DFT results

r2SCAN gives a (110)-oriented surface of rock-salt AlN (22.9 Å thick layer) an electron affinity of 3.11 eV. Experimentally, AlN (wurtzite, P63mc) has an electron affinity of 1.9 eV (298 K).
PBE gives the (0001) surface of CO2 (space group P3121) (7.7 Å film) an electron affinity of 3.98 eV.
HSE06@PBE predicts that a (010)-oriented surface of monoclinic HfO2 (7.7 Å thick layer) has an electron affinity of 1.56 eV. Measurements on HfO2 (phase not stated) find an electron affinity of 2.7 eV.
PBE+D3(BJ) predicts that a sheet of rhombohedral BiI3 (space group R-3) (4 layers) has an electron affinity of 3.95 eV.
r2SCAN gives a (0001)-oriented surface of beta-N4Sn3 (6.9 Å thick layer) an electron affinity of 5.04 eV.
PBEsol predicts that the (11-20) surface of AlGaAs2 (space group P3m1) (12.0 Å film) has an electron affinity of 4.12 eV.
PBE gives an atomically thin sheet of ordered W0.5Mo0.5TeS an electron affinity of 3.69 eV.
HSEsol gives the (110) surface of ThCl4 (space group I41/amd) (9.0 Å film) (remark: doubtful: the k-points may have missed a band edge, or a crossing of bands) an electron affinity of 3.81 eV.